crystal & case & functional & remark & result \\
\hline
isolated system of one neutral indium atom and one neutral rhenium atom & lowest electronic state found, relative to the separate atoms & scalar-relativistic MP2 & not checked against measurements; lacks spin-orbit coupling, which matters here & interatomic potential at 1.8 Å 9.888 eV; interatomic potential at 2 Å 3.815 eV; interatomic potential at 2.2 Å 1.385 eV; interatomic potential at 2.4 Å 0.071 eV \\
the gas-phase dissociative ionization e⁻ + As(OEt)2 → As(OEt)⁺ + OEt + 2 e⁻ & - & B2GP-PLYP-D3(BJ)//ωB97X-D3(BJ) & not checked against measurements; a structure keeps a stray imaginary mode & thermodynamic energy threshold E_thr at 0 K 10.79 eV \\